{"compound": "Ru(0001) (clean surface)", "system": "reaction [C2H3O2]* + HfI4 → I* + [C2H3O2]HfI3* at a full inhibitor layer of acetic acid (bound by AcOH → C2H3O2* + ½ H2; 7.6 per nm²), at a gas pressure of 10 Pa, in a 1.57 nm² simulation cell", "method": "transition-state theory on r2SCAN+rVV10", "remark": "not checked against measurements; with estimated vibrations", "log10 of the prefactor of the reaction from the adsorbed state in s⁻¹ (250 °C)": 12.4}
{"compound": "Cu(111) (clean surface)", "system": "reaction Cu(hfac)2 → Cu(hfac)* + hfac* (Cu(hfac)2 = bis(hexafluoroacetylacetonato)copper) at a full inhibitor layer of aniline (bound by aniline → C6H6N* + ½ H2; 5.4 per nm²), less one molecule per cell,, at a gas pressure of 10 Pa, in a 1.48 nm² simulation cell", "method": "transition-state theory on r2SCAN+rVV10", "remark": "not checked against measurements; a lower path may exist; crowded by its periodic images; from a constrained structure, not a true saddle; other bonds change too; with estimated vibrations", "log10 of the prefactor of the reaction from the adsorbed state in s⁻¹ (250 °C)": 14.0, "log10 of the rate constant of the reaction from the adsorbed state in s⁻¹ (250 °C)": -36.1}
{"compound": "W(110) (clean surface)", "system": "reaction Hf(OiPr)4 → Hf(OiPr)3* + OiPr* (Hf(OiPr)4 = tetraisopropoxohafnium) at a full inhibitor layer of butanethiol (bound by BuSH → C4H9S* + ½ H2; 6.1 per nm²), at a gas pressure of 10 Pa, in a 1.48 nm² simulation cell", "method": "transition-state theory on r2SCAN+rVV10", "remark": "not checked against measurements; a structure isn't fully relaxed; from a constrained structure, not a true saddle; with estimated vibrations", "log10 of the prefactor of the reaction from the adsorbed state in s⁻¹ (250 °C)": 10.3, "log10 of the rate constant of the reaction from the adsorbed state in s⁻¹ (250 °C)": -76.2}
{"compound": "(111) face of TiN with a complete NH adlayer in the bulk-continuation nitrogen sites", "system": "reaction N-H* + MoOCl4 → N-MoCl4(OH)*, at a gas pressure of 10 Pa, in a 0.93 nm² simulation cell", "method": "transition-state theory on r2SCAN+rVV10", "remark": "this method missed its lab check on sticking probabilities; crowded by its periodic images; the adsorbed molecule is an ion", "log10 of the prefactor of the reaction from the adsorbed state in s⁻¹ (250 °C)": 13.0, "log10 of the rate constant of the reaction from the adsorbed state in s⁻¹ (250 °C)": 1.4}
{"compound": "amorphous SiO2 with 4.1 OH per nm²", "system": "reaction O-[C3H9Si]* + Ni(dmap)2 → O-Ni(dmap)* + [C3H9Si]dmap (Ni(dmap)2 = bis(1-dimethylamino-2-propoxo)nickel) at a full inhibitor layer of (dimethylamino)trimethylsilane (bound by SiMe3(NMe2) + H* → SiC3H9* + C2H7N; 2.8 per nm²), less one molecule per cell,, 1.45 nm² cell, gas at 10 Pa", "method": "transition-state theory on r2SCAN+rVV10", "remark": "not checked against measurements; one patch of a glass that a learned potential made; the slab has a lower form; with estimated vibrations", "log10 of the prefactor of the reaction from the adsorbed state in s⁻¹ (250 °C)": 9.8, "log10 of the rate constant of the reaction from the adsorbed state in s⁻¹ (250 °C)": -16.9}
{"compound": "amorphous HfO2 surface bearing 6.7 OH groups per nm²", "system": "reaction [C6H4FN]H* + Hf(NMe2)4 → [C6H4FN]Hf(NMe2)3* + HNMe2 (Hf(NMe2)4 = tetrakis(dimethylamido)hafnium) at a full inhibitor layer of FC6H4NH2 (bound by FC6H4NH2 + OH* → C6H5NF* + H2O; 3.3 per nm²), less one molecule per cell,, at a gas pressure of 10 Pa, in a 1.19 nm² simulation cell", "method": "transition-state theory on r2SCAN+rVV10", "remark": "not checked against measurements; one patch of a glass that a learned potential made; with estimated vibrations", "log10 of the prefactor of the reaction from the adsorbed state in s⁻¹ (250 °C)": 9.3, "log10 of the rate constant of the reaction from the adsorbed state in s⁻¹ (250 °C)": 1.3}